Al5PAs4 (space group I-4), (100) facet, film 8.9 angstroms in thickness; SevenNet-0 (machine-learned potential); surface formation energy 1.09 J m-2
Hf2Au (space group I4/mmm), (001) surface, 17.3 Å film; GGA-PBEsol; surface formation energy 2.90 J m-2
WMoN2 (space group I4mm), (110) facet, film 8.0 angstroms in thickness; GGA-PBE; D(E) averaged from about 0.2 eV below to about 0.2 eV above EF 0.423 states/eV per atom
CrTaN2 (space group Cm); HSE06 hybrid DFT (remark: not the ground state); largest local magnetic moment (spin contribution) 2.706 μB
zinc-blende ZnSe (space group F-43m), (110) facet, film 15.9 angstroms in thickness; GGA-PBEsol; surface formation energy 0.41 J m-2; vs experimental value: surface energy 0.6 J/m² ((110) face, fracture energy, fracture experiments)
In3PAs2 (space group P3m1), Vac_As× defect (site 2 of 2), 24-site supercell; GGA-PBE (remark: doubtful: the moment doesn't fit the electron count, so bands are partly filled on this k-mesh); calculated electronic gap between occupied and empty levels 0.000 eV
HfZrTi2N4 (space group R-3m), neutral Hf vacancy, 32-atom cell; GGA-PBE; mean outward relaxation of the nearest neighbours around the defect 0.080 Å; largest displacement of a host atom 0.098 Å
ZrTi3N4 (space group Cmmm), P_N defect (next to 5 Ti and 1 Zr), site fraction 1/16; MACE-MPA-0 (machine-learned potential); substitutional energy 1.98 eV